First-principles data

At the r²SCAN+rVV10 level, the etch reaction CdF2(s) + 2 HCl(g) → CdCl2(g) + 2 HF(g) of bulk CdF2 crystal in Fm-3m shows an overall reaction energy per atom removed of 1.65 eV. According to HSE, a Ga vacancy near the interface of Al2O3 on Ga-terminated GaAs(001) (0.8 Å into the GaAs from interface 1, the upper cation-terminated (001) face of GaAs against Al2O3, at a site bonded to 2 As + 2 O, Fermi level at the VBM of GaAs, against α-Ga) (remark: one site in one model; a hybrid's energy for a metal is a doubtful reference; not checked against measurements) has a formation energy (charge 0) of 3.64 eV, a formation energy (charge -1) of 3.55 eV, a formation energy (charge -2) of 4.78 eV and a formation energy (charge -3) of 6.06 eV. According to HSE, the titanium-lithium pair (Ti_Mg–Li_Mg) in rocksalt MgO (charge 0, spin 1/2, about Cs symmetry, nucleus: Li with 6 O at 2.08 to 2.24 Å, part of the defect, 3.0 Å from the atom with the most spin) has a principal ⁷Li hyperfine value (smallest in size) of -1.12 MHz, a principal ⁷Li hyperfine value (middle in size) of -1.23 MHz and a principal ⁷Li hyperfine value (largest in size) of 2.07 MHz. At the r²SCAN level, HfN in Fm-3m (under uniaxial tension along [111], all other stress components relaxed) (remark: past the first instability in r2SCAN) shows a stiffness of the softest long-wavelength acoustic wave (at 20% tensile strain) of 14.5 GPa, a stiffness of the softest long-wavelength acoustic wave (at 22.5% tensile strain) of -11.5 GPa, a stiffness of the softest long-wavelength acoustic wave (at 25% tensile strain) of -37.1 GPa and a stiffness of the softest long-wavelength acoustic wave (at 37.5% tensile strain) of -143.9 GPa. According to HSE, the oxygen-tungsten pair (O_i–W_Hf) in baddeleyite-type HfO2 (charge -1, spin 1/2, about C1 symmetry, nucleus: O with 1 W at 2.01 Å, 2 Hf at 2.14 to 2.22 Å and 1 O at 2.26 Å, part of the defect, 2.01 Å from the atom with the most spin) has an isotropic ¹⁷O hyperfine coupling a of -3.50 MHz, an axial ¹⁷O hyperfine coupling b (A∥ = a + 2b) of -6.76 MHz, a quadrupole coupling eQVzz/h of ¹⁷O of -3.66 MHz, a field-gradient asymmetry η of 0.67, a net spin on the atom (in its Voronoi cell) of 0.034 electrons and a net p spin on the atom (in its PAW sphere) of 0.014 electrons. According to HSE06 at r²SCAN's lattice, substitutional magnesium on the indium site in bixbyite In2O3 (charge -1, S6 symmetry, local vibrational mode: the only one, in a phonon gap) (remark: its lab check passed, but had no case like this; may lie within the host's longitudinal optical band) has a harmonic wavenumber of 267 cm-1. At the GGA-PBEsol level, an isolated Sn adatom on W(100) (remark: the same calculation in r2SCAN+rVV10 missed its lab check on barriers) shows a hopping diffusion barrier in the easiest direction of 1.230 eV, a hopping diffusion barrier in the second easiest direction of 1.514 eV and a barrier for exchange with a surface atom of 1.706 eV. According to r²SCAN+rVV10, a near-interface V_S–H defect in an a-HfO2/ML MoS2 stack (1.5 Å from interface 1 in monolayer MoS2) (remark: one site in one model; the passivant doesn't stay bonded at the defect; its depth differs with its charge; not checked against measurements) has a binding energy (positive if bound) relative to a free H atom (Fermi level at the VBM of monolayer MoS2) of 4.50 eV and a binding energy (positive if bound) relative to a free H atom (Fermi level at mid-gap of monolayer MoS2) of 3.64 eV. At the HSE06 on r²SCAN geometries level, Zn2SnO4 (P4122) with Ge at 3.1×10²¹ cm⁻³ on 12.5% of Zn sites (periodic neutral impurity centers of point group 2, first coordination shell of 4 O, pristine r2SCAN lattice vectors, non-SOC calculation) (remark: not checked against measurements; another form is close in energy, and other methods may prefer it; the conduction band edge is ill-defined) shows a shift on doping of the lowest level into which the conduction band edge splits of -1.861 eV, a spectral weight of the lowest level into which the conduction band edge splits of 51 %, a shift on doping of the second-lowest level into which the conduction band edge splits of 0.991 eV and a spectral weight of the second-lowest level into which the conduction band edge splits of 46 %. At the r²SCAN on HSE06 geometries level, interstitial Si in 4H-SiC in P63mc (4H polytype, charge +1, spin 1/2, about C1 symmetry, nucleus: C with 4 Si at 1.82 to 1.89 Å, 3.71 Å from the atom with the most spin) (remark: this charge is never the stable one; probably depends on the cell's size; sensitive to the k-mesh; in a test radical the isotropic part was over 25% off the all-electron value) shows an isotropic ¹³C hyperfine coupling a of 43.7 MHz and an axial ¹³C hyperfine coupling b (A∥ = a + 2b) of 0.34 MHz. At the r²SCAN level, sulfur in an interstitial position in WC in P-6m2 (lowest-energy site, S kicks out C and occupies its site, S coordinated by 6 W and 9 C, host C displaced off-lattice) shows a shortest S-W distance of 2.31 Å, a shortest S-C distance of 2.86 Å and a distance of S from the nearest ideal C site (a vacated one) of 0.05 Å. At the HSE06 on r²SCAN geometries level, an O atom (bonded to 3 In and 1 Zn; 3.77 Å from the defect) at an O vacancy with one H 3.8 Å away (charge -1; as H on metal; the missing O was bonded to 1 Ga and 2 Zn; the metals nearest to the vacant site are In at 1.6 Å, In at 1.8 Å, Zn at 1.9 Å, Zn at 3.5 Å and In at 3.6 Å) in In-Ga-Zn oxide (amorphous, 5:1:3 metal atomic ratio) (remark: such values missed their lab check; a learned potential made the glass; it may ionize in a larger cell; metals trap two of the electrons, and in HSE06 such forms are almost never as stable as charge +1) shows a quadrupole coupling C_Q of ¹⁷O of 1.28 MHz. At the rev-vdW-DF2 level, BH3 adsorbed on Rh(211) precovered with 1.7 acac per nm² (1.78 nm² cell, acac: acetylacetonate) (remark: this method missed its lab check on clean surfaces; the clean surface's cell may differ in width) shows a change in adsorption energy from the clean surface (positive if weaker) of 0.03 eV. According to DD-r²SCAN, the sulfur-lithium pair (S_N–Li_Ga) in wurtzite GaN in P6_3mc (most stable configuration of each charge state) (remark: not checked against measurements) has a lowest principal value of the elastic dipole (positive if it expands the crystal) (charge -1, Fermi level at the valence band top) of 12.4 eV, a middle principal value of the elastic dipole (positive if it expands the crystal) (charge -1, Fermi level at the valence band top) of 13.4 eV and a highest principal value of the elastic dipole (positive if it expands the crystal) (charge -1, Fermi level at the valence band top) of 16.4 eV. At the r²SCAN+rVV10 level, perovskite-type CaTiO3 in which neodymium replaces 2 of the calcium atoms and aluminum replaces 2 of the titanium atoms in 8 formula units (one quasirandom cell at its zero-stress lattice parameters, Pm space group, pseudocubic axes ordered a ≤ b ≤ c) (remark: this method missed its lab check; the perovskite cell's tilts and polarity may come from its cation order; the cell is polar, so this may be a frozen ferroelectric's response) shows a soft-mode frequency along a of 62 cm-1, a soft-mode frequency along b of 140 cm-1, a soft-mode frequency along c of 114 cm-1, a soft-mode share of the ionic permittivity along a of 0.79, a soft-mode share of the ionic permittivity along b of 0.15 and a soft-mode share of the ionic permittivity along c of 0.39. At the HSE level, substitutional silver on the titanium site in rutile (TiO2) (charge -2, spin 1/2, about C2h symmetry, nucleus: O with 2 Ti at 1.85 Å and 1 Ag at 2.12 Å, 2.12 Å from the atom with the most spin, mean of 2 alike) shows a net p spin on the atom (in its PAW sphere) of 0.037 electrons. According to ωB97M-V//ωB97X-D3(BJ), the dissociative (e,2e) ionization of gas-phase Cr(CO)5(PH3) to PH3⁺ and neutral Cr(CO)5 (remark: not checked against measurements) has a thermochemical threshold energy at 0 K of 11.24 eV. According to r²SCAN, an O atom (bonded to 2 Ga and 1 Zn; 2.48 Å from the defect) at interstitial H (charge -1; as H on metal; nearest metals Zn at 1.6 Å, Ga at 1.8 Å, Zn at 2.4 Å, Ga at 3.0 Å and Zn at 3.1 Å) in a-Ga-Zn-O (cation ratio Ga:Zn = 1:1) (remark: not checked against measurements; a learned potential made the glass; usually not the lowest form at this charge; without the cell's charged background, about 0.2 eV higher per unit of positive charge; with the core hole its sign may differ) has an initial-state O 1s binding-energy shift (relative to its element's mean in the defect-free film) of -0.67 eV and an initial-state O 1s binding-energy shift (relative to the same atom without the defect) of -0.22 eV. According to DD-PBE0 on HSE06 geometries, the zinc-silicon pair (Zn_Al–Si_Al) in wurtzite AlN (charge +1, spin 1/2, about C1 symmetry, nucleus: Al with 4 N at 1.87 to 1.90 Å, 1.9 Å from the atom with the most spin) has a quadrupole coupling eQVzz/h of ²⁷Al of 4.83 MHz and a net spin on the atom (in its Voronoi cell) of -0.003 electrons. According to rev-vdW-DF2, AlCl3 adsorbed on the CO-precovered (6.6 nm⁻²), Al/Co-terminated CoAl(110) surface (supercell area of 0.91 nm²) (remark: this method missed its lab check on clean surfaces; the layer rearranges into a higher form than its reference, and a lower one may exist; an adsorbed state may be short-lived; it may split as it lands) has a change in adsorption energy from the clean surface (positive if weaker) of 0.59 eV. At the HSE level, interstitial N in HfZrO4 in Pc (net spin 1 μB at charge -2 and 0 μB at charge -3) (remark: one charge is never the lowest (negative U); the same atoms are lower as another defect; such energies were too low in their lab check) shows a vertical emission energy if radiative (electron capture at charge -2) of 1.19 eV and a vertical photoionization energy (electron release from charge -3) of 4.33 eV. At the optB86b-vdW on r²SCAN geometries level, Zn solute in MoP in P-6m2 (element-rich limits at μ_i = μ_i(pure element) or where a vacancy formation energy reaches zero, other compounds neglected) (remark: the same calculation in r2SCAN missed its lab check) shows an equilibrium activation energy of diffusion by P vacancies, from its most stable site (Mo-rich) of 3.69 eV and an equilibrium activation energy of diffusion by P vacancies, from its most stable site (P-rich) of 5.76 eV. According to r²SCAN-D4/SMD//B3LYP-D4, the breaking of the Si-O bond of Si(OH)3-OH with H3PO4 as the aqueous etchant (4 additional explicit water molecules, 1 M etchant, associative mechanism) (remark: this method missed its lab check; the change with temperature is unreliable) has a log10 of the Eyring rate per bond in s⁻¹ (80 °C, 1 mol/L of etchant) of 2.5 and a log10 of the Eyring rate per bond in s⁻¹ (160 °C, 1 mol/L of etchant) of 2.5. At the binary-encounter-Bethe (BEB) theory on Hartree-Fock orbitals with an ωB97M-V threshold level, gaseous InCp3 (name: tris(cyclopentadienyl)indium) (remark: not checked against measurements) shows an electron energy at the peak of the ionization cross section of 73 eV.